With PBE, we obtain for RbMgScN₂ (#115) a hole mass (harmonic mean over directions) of 1.566 m_e, a shear modulus (Hill average) of 18.57 GPa, a Young's modulus (Hill average) of 49.09 GPa, an elastic constant C11 of 119.3 GPa and an elastic constant C12 of 50.50 GPa.
With r2SCAN, we obtain for MnO (#166) ((0001)-plane biaxial strain: -1.5%) a hole mass (harmonic mean over directions) of 0.834 m_e and a largest spin moment on one atom of 4.420 μB. Experiment gives unstrained MnO (NaCl type, rhombohedrally distorted, R-3m) an ordered moment of 4.7 μB (for Mn).
With PBEsol, we obtain for Li₂TaNbO₆ (#146) (uniaxial strain ε = +3.6% along [0001]) a hole mass (harmonic mean over directions) of 1.729 m_e, an energy relative to the unstrained cell of 8.434 meV/atom and a uniaxial stress, positive in tension of 7.512 GPa.
With PBE, we obtain for BiAlO₃ (#140) a hole mass (harmonic mean over directions) of 1.484 m_e.
With r2SCAN, we obtain for Pb2NiWO6 (Fm-3m) (+1% uniaxial strain along [001]) (remark: doubtful) a hole mass (harmonic mean over directions) of 0.712 m_e.
Calculations on Cs₆CuAgO₂ (#187) ((0001)-plane biaxial strain: -1%) with PBEsol (remark: doubtful) yield a hole mass (harmonic mean over directions) of 1.183 m_e.
Calculations on rock-salt KBr (#225) (at 2 GPa) with PBE+D3 yield a hole mass (harmonic mean over directions) of 1.217 m_e.
With WC, we obtain for CdZnSnO4 (Imma) (remark: doubtful) a hole mass (harmonic mean over directions) of 1.908 m_e.
With LDA, we obtain for defect chalcopyrite ZnGa2Se4 (I-4) a hole mass (harmonic mean over directions) of 0.251 m_e.
With PBE+D3(BJ), we obtain for MoSeTe (#186) a hole mass (harmonic mean over directions) of 1.082 m_e, a shear modulus (Hill average) of 41.73 GPa, a Young's modulus (Hill average) of 99.36 GPa, an elastic constant C11 of 159.7 GPa and an elastic constant C12 of 34.29 GPa.
Calculations on NaLaSn₂O₆ (#121) with mBJ (remark: doubtful) yield a hole mass (harmonic mean over directions) of 2.323 m_e.
With WC, we obtain for AlN (#194) a hole mass (harmonic mean over directions) of 1.922 m_e.
Calculations on Ga6AlSb7 (Imm2) (at 6 GPa) with r2SCAN yield a hole mass (harmonic mean over directions) of 0.125 m_e.
Calculations on Sn₂BiTaO₆ (#25) with LAK (remark: doubtful) yield a hole mass (harmonic mean over directions) of 0.709 m_e.
With r²SCAN+rVV10, we obtain for Sn2InTaO6 (P4/mmm) a hole mass (harmonic mean over directions) of 0.674 m_e.
With rev-vdW-DF2, we obtain for SnPt₂S₆ (#162) a hole mass (harmonic mean over directions) of 0.683 m_e, a shear modulus (Hill average) of 22.96 GPa, a Young's modulus (Hill average) of 57.83 GPa, an elastic constant C11 of 160.8 GPa and an elastic constant C12 of 42.74 GPa.
With PW91, we obtain for an atomically thin sheet of InSbSeTe₂ (remark: doubtful) a hole mass (harmonic mean over directions) of 0.396 m_e.
Calculations on Al₃PAs₂ (#44) with r²SCAN+D3(BJ) yield a hole mass (harmonic mean over directions) of 0.305 m_e.
Calculations on LaTeCl (#129) (uniaxial strain ε = -1.2% along [110]) with SCAN yield a hole mass (harmonic mean over directions) of 0.470 m_e, an energy relative to the unstrained cell of 1.333 meV/atom and a uniaxial stress, positive in tension of -1.204 GPa.
Calculations on Mg2Bi2O7 (C2/m) with r2SCAN (remark: doubtful) yield a hole mass (harmonic mean over directions) of 1.476 m_e.
Calculations on Ge₅Si (#44) ((001)-plane biaxial strain: +0.75%) with GFN1-xTB (tight binding) (remark: doubtful: the gap is so narrow that the bands may be inverted) yield a hole mass (harmonic mean over directions) of 0.052 m_e.
With LDA+U, we obtain for Pb₃Ti₂SnO₉ (#6) (remark: doubtful) a hole mass (harmonic mean over directions) of 0.593 m_e.
With LDA, we obtain for MgGeO₃ ilmenite (uniaxial strain ε = +0.75% along [11-20]) (remark: doubtful) a hole mass (harmonic mean over directions) of 1.964 m_e.
Calculations on Pb₂ZrTiO₆ (#25) with PBE (remark: doubtful) yield a hole mass (harmonic mean over directions) of 0.577 m_e.
With PBEsol, we obtain for GeSiO₄ (#4) ((001)-plane biaxial strain: +1%) a hole mass (harmonic mean over directions) of 2.426 m_e.
With PBEsol, we obtain for HfSnSi₂O₈ (#119) a hole mass (harmonic mean over directions) of 2.233 m_e.
With optB88-vdW, we obtain for MgZn₃S₂Se₂ (#156) (uniaxial strain ε = +3% along [1-100]) a hole mass (harmonic mean over directions) of 0.443 m_e.
With PBE, we obtain for Zn4S3Se (P3m1) (+2% biaxial strain in the (0001) plane) a hole mass (harmonic mean over directions) of 0.393 m_e, an energy relative to the unstrained cell of 6.578 meV/atom and a mean in-plane stress, positive in tension of 2.580 GPa.
With PBE+D3(BJ), we obtain for Hf₂S₃Se (#164) a hole mass (harmonic mean over directions) of 0.307 m_e.
Calculations on MgCdSn₂O₆ (#146) with PBE yield a hole mass (harmonic mean over directions) of 2.226 m_e.
Calculations on InGaAl2P4 (Pm) (-1.5% uniaxial strain along [010]) with r2SCAN yield a hole mass (harmonic mean over directions) of 0.400 m_e, an energy relative to the unstrained cell of 2.042 meV/atom and a uniaxial stress, positive in tension of -1.990 GPa.
Calculations on Y2SnTiO6 (R32) with PBEsol yield a hole mass (harmonic mean over directions) of 2.484 m_e.